Within optB88-vdW, BaZrAu4Al4 (space group P4mm) is found to have a density of states within about 0.2 eV of the Fermi level of 0.516 states/eV per atom.